Relaxed structures from a DFT study of these cases:
- a 2-atom Zn cluster on bare TiC(100)
- a single Zn adatom on bare TiC(100)
- a 3-atom Zn cluster on bare TiC(100)
- a 4-atom Zn cluster on bare TiC(100)
- a 5-atom Zn cluster on bare TiC(100)
- a 6-atom Zn cluster on bare TiC(100)

They can include metastable forms and reference structures, such as a clean host or a free molecule. Learned potentials proposed many of the starting structures, and made any amorphous part.

A slab (C52Ti52Zn2, net moment 0.9 μB), relaxed in PBEsol with the first 52 atoms held:
106
Lattice="11.0156 0 0 0 11.0156 0 0 0 25" pbc="T T F"
C 0 0 2
Ti 2.118 0.424 2
C 4.237 0.847 2
Ti 6.355 1.271 2
C 8.474 1.695 2
Ti 10.592 2.118 2
C 1.695 2.542 2
Ti 3.813 2.966 2
C 5.932 3.389 2
Ti 8.05 3.813 2
C 10.168 4.237 2
Ti 1.271 4.66 2
C 3.389 5.084 2
Ti 5.508 5.508 2
C 7.626 5.932 2
Ti 9.745 6.355 2
C 0.847 6.779 2
Ti 2.966 7.202 2
C 5.084 7.626 2
Ti 7.202 8.05 2
C 9.321 8.474 2
Ti 0.424 8.897 2
C 2.542 9.321 2
Ti 4.66 9.745 2
C 6.779 10.168 2
Ti 8.897 10.592 2
Ti 0 0 4.16
C 2.118 0.424 4.16
Ti 4.237 0.847 4.16
C 6.355 1.271 4.16
Ti 8.474 1.695 4.16
C 10.592 2.118 4.16
Ti 1.695 2.542 4.16
C 3.813 2.966 4.16
Ti 5.932 3.389 4.16
C 8.05 3.813 4.16
Ti 10.168 4.237 4.16
C 1.271 4.66 4.16
Ti 3.389 5.084 4.16
C 5.508 5.508 4.16
Ti 7.626 5.932 4.16
C 9.745 6.355 4.16
Ti 0.847 6.779 4.16
C 2.966 7.202 4.16
Ti 5.084 7.626 4.16
C 7.202 8.05 4.16
Ti 9.321 8.474 4.16
C 0.424 8.897 4.16
Ti 2.542 9.321 4.16
C 4.66 9.745 4.16
Ti 6.779 10.168 4.16
C 8.897 10.592 4.16
C 0.001 -0.001 6.294
Ti 2.119 0.422 6.273
C 4.236 0.847 6.294
Ti 6.354 1.268 6.276
C 8.473 1.697 6.304
Ti 10.595 2.117 6.276
C 1.696 2.542 6.295
Ti 3.807 2.964 6.271
C 5.934 3.39 6.304
Ti 8.05 3.813 6.265
C 10.166 4.236 6.304
Ti 1.277 4.662 6.271
C 3.388 5.084 6.295
Ti 5.505 5.51 6.276
C 7.627 5.929 6.304
Ti 9.746 6.358 6.276
C 0.848 6.78 6.294
Ti 2.965 7.204 6.273
C 5.083 7.627 6.294
Ti 7.201 8.056 6.271
C 9.321 8.475 6.295
Ti 0.426 8.898 6.273
C 2.542 9.321 6.293
Ti 4.659 9.744 6.273
C 6.779 10.167 6.295
Ti 8.899 10.586 6.271
Ti 8.48 1.66 8.349
Ti 5.896 3.382 8.348
Ti 10.203 4.244 8.349
Ti 7.619 5.967 8.348
Ti 4.232 0.842 8.352
Ti 1.698 2.538 8.354
Ti 3.386 5.088 8.354
Ti 0.852 6.784 8.352
Ti 5.079 7.63 8.352
Ti 9.325 8.477 8.354
Ti 2.542 9.321 8.354
Ti 6.775 10.165 8.354
Ti 0.005 11.011 8.352
C 2.12 0.421 8.464
C 6.347 1.259 8.465
C 10.604 2.11 8.465
C 3.812 2.965 8.464
C 8.05 3.813 8.51
C 1.272 4.661 8.464
C 5.496 5.516 8.465
C 9.753 6.367 8.465
C 2.965 7.205 8.464
C 7.202 8.051 8.464
C 0.426 8.898 8.464
C 4.658 9.743 8.464
C 8.898 10.591 8.464
Zn 8.044 3.814 10.444
Zn 7.983 3.796 12.882

A slab (C52Ti52Zn3), relaxed in r2SCAN+rVV10 with the first 52 atoms held:
107
Lattice="11.0156 0 0 0 11.0156 0 0 0 25" pbc="T T F"
C 0 0 2
Ti 2.118 0.424 2
C 4.237 0.847 2
Ti 6.355 1.271 2
C 8.474 1.695 2
Ti 10.592 2.118 2
C 1.695 2.542 2
Ti 3.813 2.966 2
C 5.932 3.389 2
Ti 8.05 3.813 2
C 10.168 4.237 2
Ti 1.271 4.66 2
C 3.389 5.084 2
Ti 5.508 5.508 2
C 7.626 5.932 2
Ti 9.745 6.355 2
C 0.847 6.779 2
Ti 2.966 7.202 2
C 5.084 7.626 2
Ti 7.202 8.05 2
C 9.321 8.474 2
Ti 0.424 8.897 2
C 2.542 9.321 2
Ti 4.66 9.745 2
C 6.779 10.168 2
Ti 8.897 10.592 2
Ti 0 0 4.16
C 2.118 0.424 4.16
Ti 4.237 0.847 4.16
C 6.355 1.271 4.16
Ti 8.474 1.695 4.16
C 10.592 2.118 4.16
Ti 1.695 2.542 4.16
C 3.813 2.966 4.16
Ti 5.932 3.389 4.16
C 8.05 3.813 4.16
Ti 10.168 4.237 4.16
C 1.271 4.66 4.16
Ti 3.389 5.084 4.16
C 5.508 5.508 4.16
Ti 7.626 5.932 4.16
C 9.745 6.355 4.16
Ti 0.847 6.779 4.16
C 2.966 7.202 4.16
Ti 5.084 7.626 4.16
C 7.202 8.05 4.16
Ti 9.321 8.474 4.16
C 0.424 8.897 4.16
Ti 2.542 9.321 4.16
C 4.66 9.745 4.16
Ti 6.779 10.168 4.16
C 8.897 10.592 4.16
C 0.004 0 6.319
Ti 2.118 0.421 6.293
C 4.242 0.847 6.329
Ti 6.351 1.266 6.291
C 8.47 1.692 6.33
Ti 10.604 2.11 6.287
C 1.697 2.539 6.319
Ti 3.808 2.963 6.294
C 5.931 3.385 6.329
Ti 8.05 3.813 6.303
C 10.169 4.241 6.329
Ti 1.277 4.663 6.294
C 3.387 5.087 6.319
Ti 5.495 5.516 6.287
C 7.629 5.935 6.33
Ti 9.749 6.36 6.291
C 0.843 6.78 6.329
Ti 2.966 7.205 6.293
C 5.08 7.626 6.319
Ti 7.2 8.053 6.294
C 9.323 8.47 6.331
Ti 0.427 8.898 6.298
C 2.542 9.321 6.319
Ti 4.657 9.744 6.298
C 6.777 10.172 6.331
Ti 8.899 10.589 6.294
Ti 4.216 0.838 8.403
Ti 8.516 1.671 8.38
Ti 1.702 2.538 8.396
Ti 5.893 3.419 8.377
Ti 10.207 4.207 8.377
Ti 3.382 5.088 8.396
Ti 7.584 5.955 8.38
Ti 0.869 6.788 8.403
Ti 5.073 7.633 8.398
Ti 9.325 8.493 8.403
Ti 2.542 9.321 8.397
Ti 6.775 10.148 8.403
Ti 0.011 11.009 8.398
C 2.121 0.423 8.505
C 10.597 2.116 8.497
C 3.804 2.971 8.497
C 8.05 3.813 8.522
C 1.28 4.655 8.497
C 5.503 5.51 8.497
C 2.963 7.203 8.505
C 7.192 8.055 8.5
C 0.432 8.908 8.497
C 4.652 9.734 8.497
C 8.908 10.587 8.5
C 6.333 1.238 8.598
C 9.767 6.388 8.598
Zn 6.706 1.803 10.523
Zn 9.39 5.826 10.523
Zn 8.047 3.815 10.644

A slab (C52Ti52Zn3), relaxed in r2SCAN+rVV10 with the first 52 atoms held:
107
Lattice="11.0156 0 0 0 11.0156 0 0 0 25" pbc="T T F"
C 0 0 2
Ti 2.118 0.424 2
C 4.237 0.847 2
Ti 6.355 1.271 2
C 8.474 1.695 2
Ti 10.592 2.118 2
C 1.695 2.542 2
Ti 3.813 2.966 2
C 5.932 3.389 2
Ti 8.05 3.813 2
C 10.168 4.237 2
Ti 1.271 4.66 2
C 3.389 5.084 2
Ti 5.508 5.508 2
C 7.626 5.932 2
Ti 9.745 6.355 2
C 0.847 6.779 2
Ti 2.966 7.202 2
C 5.084 7.626 2
Ti 7.202 8.05 2
C 9.321 8.474 2
Ti 0.424 8.897 2
C 2.542 9.321 2
Ti 4.66 9.745 2
C 6.779 10.168 2
Ti 8.897 10.592 2
Ti 0 0 4.16
C 2.118 0.424 4.16
Ti 4.237 0.847 4.16
C 6.355 1.271 4.16
Ti 8.474 1.695 4.16
C 10.592 2.118 4.16
Ti 1.695 2.542 4.16
C 3.813 2.966 4.16
Ti 5.932 3.389 4.16
C 8.05 3.813 4.16
Ti 10.168 4.237 4.16
C 1.271 4.66 4.16
Ti 3.389 5.084 4.16
C 5.508 5.508 4.16
Ti 7.626 5.932 4.16
C 9.745 6.355 4.16
Ti 0.847 6.779 4.16
C 2.966 7.202 4.16
Ti 5.084 7.626 4.16
C 7.202 8.05 4.16
Ti 9.321 8.474 4.16
C 0.424 8.897 4.16
Ti 2.542 9.321 4.16
C 4.66 9.745 4.16
Ti 6.779 10.168 4.16
C 8.897 10.592 4.16
C 0.001 0.004 6.33
Ti 2.116 0.42 6.295
C 4.242 0.848 6.33
Ti 6.345 1.268 6.282
C 8.474 1.695 6.337
Ti 10.602 2.121 6.282
C 1.69 2.542 6.33
Ti 3.815 2.969 6.295
C 5.93 3.386 6.33
Ti 8.049 3.818 6.298
C 10.17 4.234 6.329
Ti 1.273 4.665 6.296
C 3.389 5.085 6.319
Ti 5.505 5.515 6.292
C 7.626 5.933 6.32
Ti 9.745 6.362 6.292
C 0.848 6.781 6.319
Ti 2.966 7.202 6.294
C 5.084 7.624 6.319
Ti 7.202 8.044 6.292
C 9.322 8.472 6.32
Ti 0.426 8.89 6.292
C 2.542 9.32 6.319
Ti 4.659 9.74 6.296
C 6.777 10.171 6.329
Ti 8.898 10.587 6.298
Ti 4.209 0.837 8.397
Ti 8.473 1.694 8.377
Ti 1.722 2.552 8.397
Ti 5.919 3.426 8.391
Ti 10.168 4.276 8.389
Ti 3.387 5.093 8.395
Ti 7.624 5.939 8.397
Ti 0.851 6.782 8.399
Ti 5.08 7.623 8.399
Ti 9.323 8.466 8.397
Ti 2.544 9.312 8.395
Ti 6.779 10.129 8.389
Ti 0.012 10.979 8.391
C 2.129 0.416 8.501
C 3.803 2.974 8.501
C 8.046 3.83 8.503
C 1.276 4.673 8.501
C 5.506 5.51 8.5
C 9.746 6.357 8.5
C 2.966 7.202 8.501
C 7.201 8.048 8.501
C 0.425 8.895 8.5
C 4.655 9.732 8.501
C 8.901 10.575 8.502
C 6.341 1.268 8.566
C 10.607 2.121 8.567
Zn 6.508 1.3 10.529
Zn 10.434 2.097 10.529
Zn 8.473 1.69 11.78

A slab (C52Ti52Zn3), relaxed in RPBE with the first 52 atoms held:
107
Lattice="11.0156 0 0 0 11.0156 0 0 0 25" pbc="T T F"
C 0 0 2
Ti 2.118 0.424 2
C 4.237 0.847 2
Ti 6.355 1.271 2
C 8.474 1.695 2
Ti 10.592 2.118 2
C 1.695 2.542 2
Ti 3.813 2.966 2
C 5.932 3.389 2
Ti 8.05 3.813 2
C 10.168 4.237 2
Ti 1.271 4.66 2
C 3.389 5.084 2
Ti 5.508 5.508 2
C 7.626 5.932 2
Ti 9.745 6.355 2
C 0.847 6.779 2
Ti 2.966 7.202 2
C 5.084 7.626 2
Ti 7.202 8.05 2
C 9.321 8.474 2
Ti 0.424 8.897 2
C 2.542 9.321 2
Ti 4.66 9.745 2
C 6.779 10.168 2
Ti 8.897 10.592 2
Ti 0 0 4.16
C 2.118 0.424 4.16
Ti 4.237 0.847 4.16
C 6.355 1.271 4.16
Ti 8.474 1.695 4.16
C 10.592 2.118 4.16
Ti 1.695 2.542 4.16
C 3.813 2.966 4.16
Ti 5.932 3.389 4.16
C 8.05 3.813 4.16
Ti 10.168 4.237 4.16
C 1.271 4.66 4.16
Ti 3.389 5.084 4.16
C 5.508 5.508 4.16
Ti 7.626 5.932 4.16
C 9.745 6.355 4.16
Ti 0.847 6.779 4.16
C 2.966 7.202 4.16
Ti 5.084 7.626 4.16
C 7.202 8.05 4.16
Ti 9.321 8.474 4.16
C 0.424 8.897 4.16
Ti 2.542 9.321 4.16
C 4.66 9.745 4.16
Ti 6.779 10.168 4.16
C 8.897 10.592 4.16
C 0.003 0 6.347
Ti 2.118 0.421 6.319
Ti 6.352 1.267 6.313
Ti 10.601 2.112 6.315
C 1.696 2.54 6.346
Ti 3.809 2.963 6.32
Ti 8.05 3.813 6.327
Ti 1.275 4.663 6.32
C 3.388 5.086 6.346
Ti 5.499 5.514 6.315
Ti 9.748 6.359 6.313
Ti 2.966 7.205 6.319
C 5.081 7.626 6.347
Ti 7.201 8.052 6.322
Ti 0.426 8.897 6.324
C 2.542 9.321 6.346
Ti 4.658 9.745 6.324
Ti 8.899 10.59 6.322
C 4.242 0.847 6.357
C 8.47 1.693 6.361
C 5.932 3.385 6.36
C 10.168 4.241 6.36
C 7.63 5.933 6.361
C 0.843 6.779 6.357
C 9.323 8.47 6.359
C 6.777 10.172 6.359
Ti 8.509 1.674 8.439
Ti 1.7 2.538 8.447
Ti 5.897 3.414 8.436
Ti 10.203 4.212 8.436
Ti 3.384 5.088 8.447
Ti 7.591 5.952 8.439
Ti 5.075 7.632 8.449
Ti 2.542 9.321 8.449
Ti 0.009 11.01 8.449
Ti 4.215 0.839 8.456
Ti 0.869 6.787 8.456
Ti 9.325 8.493 8.456
Ti 6.775 10.149 8.456
C 2.121 0.423 8.577
C 10.597 2.116 8.566
C 3.804 2.971 8.566
C 8.05 3.813 8.618
C 1.28 4.655 8.566
C 5.503 5.51 8.566
C 2.963 7.203 8.577
C 7.191 8.056 8.57
C 0.433 8.909 8.565
C 4.651 9.733 8.565
C 8.908 10.586 8.57
C 6.334 1.242 8.682
C 9.766 6.385 8.682
Zn 6.682 1.758 10.691
Zn 9.416 5.869 10.691
Zn 8.048 3.814 10.843

A slab (C52Ti52Zn3), relaxed in PBEsol with the first 52 atoms held:
107
Lattice="11.0156 0 0 0 11.0156 0 0 0 25" pbc="T T F"
C 0 0 2
Ti 2.118 0.424 2
C 4.237 0.847 2
Ti 6.355 1.271 2
C 8.474 1.695 2
Ti 10.592 2.118 2
C 1.695 2.542 2
Ti 3.813 2.966 2
C 5.932 3.389 2
Ti 8.05 3.813 2
C 10.168 4.237 2
Ti 1.271 4.66 2
C 3.389 5.084 2
Ti 5.508 5.508 2
C 7.626 5.932 2
Ti 9.745 6.355 2
C 0.847 6.779 2
Ti 2.966 7.202 2
C 5.084 7.626 2
Ti 7.202 8.05 2
C 9.321 8.474 2
Ti 0.424 8.897 2
C 2.542 9.321 2
Ti 4.66 9.745 2
C 6.779 10.168 2
Ti 8.897 10.592 2
Ti 0 0 4.16
C 2.118 0.424 4.16
Ti 4.237 0.847 4.16
C 6.355 1.271 4.16
Ti 8.474 1.695 4.16
C 10.592 2.118 4.16
Ti 1.695 2.542 4.16
C 3.813 2.966 4.16
Ti 5.932 3.389 4.16
C 8.05 3.813 4.16
Ti 10.168 4.237 4.16
C 1.271 4.66 4.16
Ti 3.389 5.084 4.16
C 5.508 5.508 4.16
Ti 7.626 5.932 4.16
C 9.745 6.355 4.16
Ti 0.847 6.779 4.16
C 2.966 7.202 4.16
Ti 5.084 7.626 4.16
C 7.202 8.05 4.16
Ti 9.321 8.474 4.16
C 0.424 8.897 4.16
Ti 2.542 9.321 4.16
C 4.66 9.745 4.16
Ti 6.779 10.168 4.16
C 8.897 10.592 4.16
C 0.003 0 6.294
Ti 2.118 0.421 6.271
C 4.24 0.846 6.302
Ti 6.351 1.267 6.274
C 8.471 1.691 6.305
Ti 10.603 2.111 6.267
C 1.697 2.539 6.293
Ti 3.808 2.963 6.272
C 5.93 3.386 6.303
Ti 8.05 3.813 6.282
C 10.17 4.24 6.303
Ti 1.276 4.663 6.272
C 3.387 5.087 6.293
Ti 5.497 5.516 6.267
C 7.628 5.935 6.305
Ti 9.748 6.359 6.274
C 0.844 6.78 6.302
Ti 2.966 7.205 6.271
C 5.081 7.626 6.294
Ti 7.2 8.053 6.273
C 9.323 8.471 6.304
Ti 0.426 8.897 6.275
C 2.542 9.321 6.292
Ti 4.658 9.744 6.275
C 6.777 10.171 6.304
Ti 8.899 10.589 6.273
Ti 8.514 1.673 8.341
Ti 5.894 3.419 8.338
Ti 10.206 4.207 8.338
Ti 7.586 5.954 8.341
Ti 4.216 0.839 8.359
Ti 1.701 2.538 8.352
Ti 3.383 5.088 8.352
Ti 0.868 6.787 8.359
Ti 5.074 7.633 8.354
Ti 9.325 8.492 8.359
Ti 2.542 9.321 8.352
Ti 6.775 10.15 8.359
Ti 0.009 11.009 8.354
C 2.121 0.422 8.465
C 6.331 1.236 8.545
C 10.599 2.115 8.461
C 3.803 2.971 8.46
C 8.05 3.813 8.476
C 1.281 4.655 8.46
C 5.501 5.511 8.46
C 9.769 6.39 8.545
C 2.963 7.204 8.465
C 7.191 8.056 8.462
C 0.433 8.908 8.459
C 4.651 9.733 8.459
C 8.909 10.586 8.462
Zn 6.712 1.808 10.465
Zn 9.385 5.821 10.465
Zn 8.047 3.815 10.582

A slab (C52Ti52Zn3), relaxed in RPBE with the first 52 atoms held:
107
Lattice="11.0156 0 0 0 11.0156 0 0 0 25" pbc="T T F"
C 0 0 2
Ti 2.118 0.424 2
C 4.237 0.847 2
Ti 6.355 1.271 2
C 8.474 1.695 2
Ti 10.592 2.118 2
C 1.695 2.542 2
Ti 3.813 2.966 2
C 5.932 3.389 2
Ti 8.05 3.813 2
C 10.168 4.237 2
Ti 1.271 4.66 2
C 3.389 5.084 2
Ti 5.508 5.508 2
C 7.626 5.932 2
Ti 9.745 6.355 2
C 0.847 6.779 2
Ti 2.966 7.202 2
C 5.084 7.626 2
Ti 7.202 8.05 2
C 9.321 8.474 2
Ti 0.424 8.897 2
C 2.542 9.321 2
Ti 4.66 9.745 2
C 6.779 10.168 2
Ti 8.897 10.592 2
Ti 0 0 4.16
C 2.118 0.424 4.16
Ti 4.237 0.847 4.16
C 6.355 1.271 4.16
Ti 8.474 1.695 4.16
C 10.592 2.118 4.16
Ti 1.695 2.542 4.16
C 3.813 2.966 4.16
Ti 5.932 3.389 4.16
C 8.05 3.813 4.16
Ti 10.168 4.237 4.16
C 1.271 4.66 4.16
Ti 3.389 5.084 4.16
C 5.508 5.508 4.16
Ti 7.626 5.932 4.16
C 9.745 6.355 4.16
Ti 0.847 6.779 4.16
C 2.966 7.202 4.16
Ti 5.084 7.626 4.16
C 7.202 8.05 4.16
Ti 9.321 8.474 4.16
C 0.424 8.897 4.16
Ti 2.542 9.321 4.16
C 4.66 9.745 4.16
Ti 6.779 10.168 4.16
C 8.897 10.592 4.16
Ti 2.116 0.421 6.322
Ti 6.348 1.269 6.305
Ti 10.6 2.12 6.305
Ti 3.816 2.968 6.322
Ti 8.05 3.817 6.325
Ti 1.273 4.664 6.322
C 3.389 5.085 6.347
Ti 5.506 5.514 6.318
C 7.626 5.933 6.348
Ti 9.745 6.36 6.318
C 0.848 6.78 6.347
Ti 2.966 7.202 6.319
C 5.084 7.625 6.347
Ti 7.202 8.045 6.318
C 9.321 8.472 6.348
Ti 0.425 8.891 6.318
C 2.542 9.32 6.347
Ti 4.659 9.741 6.322
Ti 8.898 10.588 6.325
C 0.001 0.004 6.36
C 4.243 0.848 6.36
C 8.474 1.695 6.37
C 1.689 2.541 6.36
C 5.931 3.385 6.36
C 10.17 4.233 6.358
C 6.777 10.172 6.359
Ti 8.474 1.695 8.442
Ti 5.921 3.424 8.446
Ti 10.169 4.274 8.444
Ti 3.388 5.093 8.447
Ti 7.625 5.939 8.448
Ti 9.322 8.466 8.448
Ti 2.543 9.313 8.447
Ti 6.778 10.132 8.444
Ti 0.011 10.981 8.446
Ti 4.21 0.838 8.452
Ti 1.721 2.551 8.452
Ti 0.851 6.782 8.45
Ti 5.08 7.623 8.45
C 2.13 0.415 8.571
C 3.801 2.974 8.571
C 8.046 3.832 8.571
C 1.277 4.675 8.57
C 5.506 5.51 8.573
C 9.746 6.357 8.573
C 2.966 7.202 8.573
C 7.201 8.048 8.573
C 0.426 8.895 8.573
C 4.655 9.73 8.57
C 8.902 10.573 8.57
C 6.344 1.268 8.666
C 10.603 2.121 8.666
Zn 6.481 1.292 10.688
Zn 10.466 2.102 10.688
Zn 8.474 1.696 12.038

A slab (C52Ti52Zn3), relaxed in PBEsol with the first 52 atoms held:
107
Lattice="11.0156 0 0 0 11.0156 0 0 0 25" pbc="T T F"
C 0 0 2
Ti 2.118 0.424 2
C 4.237 0.847 2
Ti 6.355 1.271 2
C 8.474 1.695 2
Ti 10.592 2.118 2
C 1.695 2.542 2
Ti 3.813 2.966 2
C 5.932 3.389 2
Ti 8.05 3.813 2
C 10.168 4.237 2
Ti 1.271 4.66 2
C 3.389 5.084 2
Ti 5.508 5.508 2
C 7.626 5.932 2
Ti 9.745 6.355 2
C 0.847 6.779 2
Ti 2.966 7.202 2
C 5.084 7.626 2
Ti 7.202 8.05 2
C 9.321 8.474 2
Ti 0.424 8.897 2
C 2.542 9.321 2
Ti 4.66 9.745 2
C 6.779 10.168 2
Ti 8.897 10.592 2
Ti 0 0 4.16
C 2.118 0.424 4.16
Ti 4.237 0.847 4.16
C 6.355 1.271 4.16
Ti 8.474 1.695 4.16
C 10.592 2.118 4.16
Ti 1.695 2.542 4.16
C 3.813 2.966 4.16
Ti 5.932 3.389 4.16
C 8.05 3.813 4.16
Ti 10.168 4.237 4.16
C 1.271 4.66 4.16
Ti 3.389 5.084 4.16
C 5.508 5.508 4.16
Ti 7.626 5.932 4.16
C 9.745 6.355 4.16
Ti 0.847 6.779 4.16
C 2.966 7.202 4.16
Ti 5.084 7.626 4.16
C 7.202 8.05 4.16
Ti 9.321 8.474 4.16
C 0.424 8.897 4.16
Ti 2.542 9.321 4.16
C 4.66 9.745 4.16
Ti 6.779 10.168 4.16
C 8.897 10.592 4.16
C 0.001 0.002 6.304
Ti 2.116 0.42 6.273
C 4.24 0.848 6.304
Ti 6.346 1.269 6.265
C 8.474 1.695 6.311
Ti 10.601 2.121 6.265
C 1.691 2.542 6.304
Ti 3.815 2.969 6.273
C 5.93 3.387 6.304
Ti 8.049 3.818 6.276
C 10.17 4.235 6.303
Ti 1.273 4.665 6.274
C 3.389 5.085 6.294
Ti 5.506 5.514 6.271
C 7.626 5.933 6.295
Ti 9.745 6.361 6.271
C 0.848 6.78 6.293
Ti 2.966 7.202 6.272
C 5.084 7.625 6.293
Ti 7.202 8.044 6.271
C 9.321 8.472 6.295
Ti 0.425 8.891 6.271
C 2.542 9.32 6.294
Ti 4.658 9.74 6.274
C 6.777 10.17 6.303
Ti 8.898 10.587 6.276
Ti 8.473 1.695 8.34
Ti 5.92 3.424 8.35
Ti 10.169 4.274 8.348
Ti 6.778 10.132 8.348
Ti 0.011 10.981 8.35
Ti 4.21 0.838 8.355
Ti 1.721 2.551 8.355
Ti 3.388 5.093 8.351
Ti 7.625 5.939 8.352
Ti 0.851 6.782 8.354
Ti 5.08 7.623 8.354
Ti 9.322 8.466 8.352
Ti 2.543 9.312 8.351
C 2.128 0.415 8.462
C 6.339 1.267 8.503
C 10.608 2.122 8.504
C 3.803 2.974 8.462
C 8.046 3.832 8.466
C 1.277 4.674 8.463
C 5.505 5.511 8.461
C 9.746 6.358 8.462
C 2.966 7.202 8.463
C 7.201 8.047 8.462
C 0.426 8.894 8.461
C 4.655 9.731 8.463
C 8.902 10.573 8.466
Zn 6.503 1.296 10.462
Zn 10.44 2.094 10.463
Zn 8.47 1.705 11.703

A slab (C52Ti52Zn4), relaxed in r2SCAN+rVV10 with the first 52 atoms held:
108
Lattice="11.0156 0 0 0 11.0156 0 0 0 25" pbc="T T F"
C 0 0 2
Ti 2.118 0.424 2
C 4.237 0.847 2
Ti 6.355 1.271 2
C 8.474 1.695 2
Ti 10.592 2.118 2
C 1.695 2.542 2
Ti 3.813 2.966 2
C 5.932 3.389 2
Ti 8.05 3.813 2
C 10.168 4.237 2
Ti 1.271 4.66 2
C 3.389 5.084 2
Ti 5.508 5.508 2
C 7.626 5.932 2
Ti 9.745 6.355 2
C 0.847 6.779 2
Ti 2.966 7.202 2
C 5.084 7.626 2
Ti 7.202 8.05 2
C 9.321 8.474 2
Ti 0.424 8.897 2
C 2.542 9.321 2
Ti 4.66 9.745 2
C 6.779 10.168 2
Ti 8.897 10.592 2
Ti 0 0 4.16
C 2.118 0.424 4.16
Ti 4.237 0.847 4.16
C 6.355 1.271 4.16
Ti 8.474 1.695 4.16
C 10.592 2.118 4.16
Ti 1.695 2.542 4.16
C 3.813 2.966 4.16
Ti 5.932 3.389 4.16
C 8.05 3.813 4.16
Ti 10.168 4.237 4.16
C 1.271 4.66 4.16
Ti 3.389 5.084 4.16
C 5.508 5.508 4.16
Ti 7.626 5.932 4.16
C 9.745 6.355 4.16
Ti 0.847 6.779 4.16
C 2.966 7.202 4.16
Ti 5.084 7.626 4.16
C 7.202 8.05 4.16
Ti 9.321 8.474 4.16
C 0.424 8.897 4.16
Ti 2.542 9.321 4.16
C 4.66 9.745 4.16
Ti 6.779 10.168 4.16
C 8.897 10.592 4.16
C 0 0 6.32
Ti 2.117 0.427 6.301
C 4.235 0.856 6.332
Ti 6.358 1.268 6.295
C 8.479 1.693 6.319
Ti 10.592 2.115 6.293
C 1.702 2.541 6.331
Ti 3.813 2.962 6.294
C 5.931 3.386 6.327
Ti 8.06 3.806 6.285
C 10.17 4.233 6.316
Ti 1.264 4.658 6.29
C 3.386 5.085 6.317
Ti 5.511 5.506 6.308
C 7.628 5.933 6.326
Ti 9.747 6.358 6.294
C 0.847 6.784 6.321
Ti 2.954 7.21 6.278
C 5.082 7.631 6.318
Ti 7.206 8.052 6.294
C 9.313 8.473 6.333
Ti 0.424 8.899 6.297
C 2.537 9.32 6.324
Ti 4.657 9.752 6.293
C 6.781 10.162 6.331
Ti 8.899 10.589 6.301
Ti -0.001 -0.001 8.398
Ti 4.238 0.835 8.411
Ti 8.488 1.683 8.395
Ti 1.675 2.538 8.409
Ti 5.982 3.362 8.389
Ti 10.178 4.229 8.391
Ti 3.339 5.109 8.358
Ti 7.67 5.895 8.388
Ti 0.832 6.782 8.397
Ti 5.041 7.664 8.36
Ti 9.338 8.477 8.413
Ti 2.529 9.337 8.401
Ti 6.779 10.186 8.408
C 2.111 0.418 8.503
C 6.371 1.259 8.496
C 10.599 2.116 8.503
C 8.067 3.801 8.504
C 1.253 4.665 8.485
C 5.509 5.507 8.504
C 9.759 6.347 8.493
C 0.415 8.899 8.505
C 4.646 9.764 8.49
C 8.905 10.597 8.501
C 3.799 2.953 8.617
C 2.956 7.21 8.554
C 7.211 8.068 8.618
Zn 4.238 3.736 10.459
Zn 6.657 7.36 10.458
Zn 4.241 6.354 10.617
Zn 6.368 4.933 10.768

A slab (C52Ti52Zn4), relaxed in r2SCAN+rVV10 with the first 52 atoms held:
108
Lattice="11.0156 0 0 0 11.0156 0 0 0 25" pbc="T T F"
C 0 0 2
Ti 2.118 0.424 2
C 4.237 0.847 2
Ti 6.355 1.271 2
C 8.474 1.695 2
Ti 10.592 2.118 2
C 1.695 2.542 2
Ti 3.813 2.966 2
C 5.932 3.389 2
Ti 8.05 3.813 2
C 10.168 4.237 2
Ti 1.271 4.66 2
C 3.389 5.084 2
Ti 5.508 5.508 2
C 7.626 5.932 2
Ti 9.745 6.355 2
C 0.847 6.779 2
Ti 2.966 7.202 2
C 5.084 7.626 2
Ti 7.202 8.05 2
C 9.321 8.474 2
Ti 0.424 8.897 2
C 2.542 9.321 2
Ti 4.66 9.745 2
C 6.779 10.168 2
Ti 8.897 10.592 2
Ti 0 0 4.16
C 2.118 0.424 4.16
Ti 4.237 0.847 4.16
C 6.355 1.271 4.16
Ti 8.474 1.695 4.16
C 10.592 2.118 4.16
Ti 1.695 2.542 4.16
C 3.813 2.966 4.16
Ti 5.932 3.389 4.16
C 8.05 3.813 4.16
Ti 10.168 4.237 4.16
C 1.271 4.66 4.16
Ti 3.389 5.084 4.16
C 5.508 5.508 4.16
Ti 7.626 5.932 4.16
C 9.745 6.355 4.16
Ti 0.847 6.779 4.16
C 2.966 7.202 4.16
Ti 5.084 7.626 4.16
C 7.202 8.05 4.16
Ti 9.321 8.474 4.16
C 0.424 8.897 4.16
Ti 2.542 9.321 4.16
C 4.66 9.745 4.16
Ti 6.779 10.168 4.16
C 8.897 10.592 4.16
C 11.011 0.001 6.32
Ti 2.116 0.428 6.295
C 4.239 0.84 6.332
Ti 6.356 1.268 6.301
C 8.474 1.695 6.319
Ti 10.591 2.122 6.301
C 1.693 2.549 6.332
Ti 3.816 2.961 6.294
C 5.937 3.389 6.321
Ti 8.05 3.81 6.295
C 10.177 4.237 6.332
Ti 1.27 4.658 6.294
C 3.391 5.08 6.322
Ti 5.519 5.5 6.281
C 7.627 5.927 6.317
Ti 9.74 6.352 6.292
C 0.846 6.779 6.321
Ti 2.966 7.202 6.307
C 5.086 7.626 6.321
Ti 7.207 8.053 6.292
C 9.32 8.478 6.317
Ti 0.412 8.905 6.281
C 2.541 9.324 6.322
Ti 4.661 9.747 6.294
C 6.771 10.168 6.332
Ti 8.897 10.595 6.295
Ti 11.001 0.013 8.398
Ti 4.235 0.862 8.41
Ti 8.474 1.695 8.399
Ti 1.696 2.527 8.41
Ti 5.946 3.376 8.398
Ti 10.15 4.233 8.412
Ti 3.437 5.052 8.375
Ti 7.639 5.926 8.394
Ti 0.801 6.812 8.375
Ti 5.131 7.594 8.373
Ti 9.309 8.479 8.394
Ti 2.494 9.352 8.377
Ti 6.797 10.172 8.411
C 2.103 0.439 8.493
C 6.363 1.275 8.502
C 10.584 2.114 8.502
C 3.829 2.95 8.493
C 8.057 3.811 8.504
C 5.521 5.498 8.526
C 9.729 6.363 8.489
C 2.966 7.203 8.503
C 7.219 8.043 8.488
C 0.41 8.908 8.522
C 8.89 10.594 8.504
C 1.261 4.646 8.618
C 4.671 9.758 8.618
Zn 1.768 5.4 10.458
Zn 4.172 8.999 10.458
Zn 4.052 6.477 10.705
Zn 1.91 7.907 10.717
